DFT results

reduced-density amorphous InGaZnO4 (ρ = 5.24 g cm⁻³), Ga atom (bonded to 4 O; 3.61 Å from the defect) at interstitial H (charge -1; as H on metal; nearest metals In at 1.7 Å, Ga at 2.7 Å, Zn at 3.0 Å, Zn at 3.3 Å and Ga at 3.5 Å); HSE06 on r²SCAN geometries (remark: such values missed their lab check; a learned potential made the glass; usually not the lowest form at this charge); quadrupole coupling C_Q of ⁷¹Ga: -10.3 MHz